Calculated properties

With r²SCAN+rVV10, we obtain for hexagonal Ni₃Au (No. 194) (at the lattice parameters of Ni₃In) a mean density of states in a window of roughly ±0.2 eV centred on E_F of 1.169 states/eV per atom, a spin polarization near the Fermi level of -73.20 % and a largest atomic spin magnetic moment of 0.719 Bohr magnetons.
Calculations on hexagonal CePt₂Al₃ (No. 191) with HSE06 (remark: doubtful: it includes the strain energy of another functional's geometry) yield a formation energy from the elements of -1.12 eV atom⁻¹.
With HSE06, we obtain for monoclinic copper germanium sulphide (+1.12% shear deformation between [001] and [010]) an average nearest-neighbor distance of 2.244 Å, a shortest Ge nearest-neighbour distance of 2.186 Å and a largest Ge–ligand distance in the first coordination shell of 2.330 Å.
Calculations on trigonal ordered Hg₀.₅Mg₀.₅Se₀.₂₅Te₀.₇₅ (No. 156) with PBEsol yield a formation energy from the elements of -0.48 eV atom⁻¹.
With PBEsol, we obtain for cubic BaSrScTiO₆ (No. 216) a volume per atom of 13.0 Å^3/atom.
Calculations on orthorhombic V₃GeN (No. 63) with WC yield a theoretical band gap of 0.00 eV.
With HSE06, we obtain for trigonal In₃AlGa₂P₃Sb₃ (No. 157) (P31m-ordered, unlike-pair fraction 33%) a relative energy taking the P31m atomic ordering with 67% unlike-species pairs as zero of -0.239 meV atom⁻¹.
With HSE06, we obtain for tetragonal MnPt₃Ni₁₂ (No. 123) a mean density of states in a window of roughly ±0.4 eV centred on E_F of 0.405 states/eV per atom, a spin polarization near the Fermi level of -52.72 % and a largest atomic spin magnetic moment of 3.914 Bohr magnetons.
With rSCAN, we obtain for cubic Sc₂RuPd (No. 225) a mean density of states in a window of roughly ±0.2 eV centred on E_F of 0.355 states/eV per atom and a Fermi-surface average of v_F of 5.047 10⁵ m/s.
With HSE06, we obtain for orthorhombic In₆AsS₄ (No. 63) a mean density of states in a window of roughly ±0.4 eV centred on E_F of 0.206 states/eV per atom.
Calculations on NbMoSe4 (Pmmn) with r²SCAN+D3(BJ) yield a formation energy from the elements of -0.86 eV atom⁻¹.
With mTASK, we obtain for Ti₃C₂Si MAX phase (pressurized to 1.5 GPa) a mean density of states in a window of roughly ±0.4 eV centred on E_F of 0.275 states/eV per atom.
With PET-OMat-S (machine-learned potential), we obtain for orthorhombic NiO₂F (No. 20) a volume per atom of 10.7 Å^3/atom.
Calculations on triclinic ordered RuAsTe₀.₅Se₀.₅ (No. 2) with WC yield a theoretical direct gap E_g,dir of 0.903 eV.
Calculations on ThCu2Sb2 (P-3m1) with HSE06 (remark: doubtful: it includes the strain energy of another functional's geometry) yield a formation energy from the elements of -0.54 eV atom⁻¹.
Calculations on orthorhombic Zr₃Sc₃Rh₄In₆ (No. 38) (pressurized to 16 GPa) with PET-OMat-S (machine-learned potential) yield a volume per atom of 17.9 Å^3/atom.